Compound & Space group & System & Functional & Result \\
\hline
vanadium ditelluride (VTe$_{2}$) & P$\bar{3}$m1, no. 164 & in the SnTe$_{2}$ lattice & rVV10 & mean distance to the nearest neighbour 2.879 Å; mean distance from the V site to its 6 nearest neighbours 2.879 Å \\
LaCu2Zn2 & I4/mmm & +3% biaxial strain in the (110) plane, other dimensions held & DFT-r2SCAN & mean distance to the nearest neighbour 2.679 Å; shortest distance from Zn to its first shell of neighbours 2.557 Å; longest distance from Zn to its first shell of neighbours 2.557 Å \\